Computed values

| crystal | symmetry | functional | result |
|---|---|---|---|
| (10-12)-oriented C14 HfFe₂ surface | P6₃/mmc | r²SCAN | specific surface energy 2.7 J/m² |
| Ge1 N2 Ti4 | Cmcm | r²SCAN | modulus of rigidity 115 GPa; elastic modulus 289 GPa |
| ScWGe2 | I4/mmm | r²SCAN | total magnetic moment per atom 0.0 Bohr magnetons per atom |
| La1 Nb1 O6 Pt1 | F-43m | r²SCAN | total magnetic moment per atom 0.0 Bohr magnetons per atom |